First-principles data

According to DFT (PBEsol), the (010) surface of Ga2InP2Sb (space group Imm2, #44) (d_slab = 10.3 Å) has an ionization potential (IP) of 4.4 eV.
According to HSE06 hybrid DFT, the (101) surface of rubidium hexabromotellurate (space group I4/m, #87) (d_slab = 6.2 Å) has an ionization potential (IP) of 6.6 eV.
According to DFT (PBEsol), the (001) surface of FeLaF6 (space group Fm-3m, #225) (d_slab = 8.5 Å) has an ionization potential (IP) of 7.2 eV.
According to HSEsol+SOC, the (110) surface of delta-TaNO (d_slab = 9.7 Å) has an ionization potential (IP) of 7.1 eV.
According to DFT (PBEsol), the (100) surface of silver metaborate (space group C2/c, #15) (d_slab = 8.7 Å) has an ionization potential (IP) of 6.1 eV.
According to r2SCAN meta-GGA, the (100) surface of AlIn4P4Sb (space group Imm2, #44) (d_slab = 8.4 Å) has an ionization potential (IP) of 4.8 eV.
According to HSEsol, the (100) surface of LiNaSeO4 (space group I-4, #82) (d_slab = 5.3 Å) has an ionization potential (IP) of 7.9 eV.
According to r²SCAN+SOC, the (010) surface of Ba2CN2I2 (space group C2/m, #12) (d_slab = 11.9 Å) (remark: doubtful: the cells may differ in a second way, such as a distortion that only some of them made, so their differences needn't come from the stated change) has an ionization potential (IP) of 5.1 eV.